| Formula | Space group | Case | Functional | Average volume per atom [Å³ per atom] |
|---|---|---|---|---|
| tetragonal ordered ZnS0.5Se0.5 | P-4m2, tetragonal | biaxial ε_∥ = -2.4%, (001) plane | PBEsol | 20 |
| trigonal Ge2Sn | P3m1, trigonal | - | LDA | 25 |
| InGa2AlAs4 | P-4m2 | -1.2% uniaxial strain along [100] | PBEsol | 24 |
| monoclinic ordered PtGe0.25Si0.75 | P21/m, monoclinic | at a pressure of 10 GPa | r2SCAN | 14 |